Computed values

When an atomically thin sheet of NiO$_{2}$ in P6$_{3}$mc (1 ML) is calculated with HSE06+D3, the computed smallest direct gap is 3.255 eV.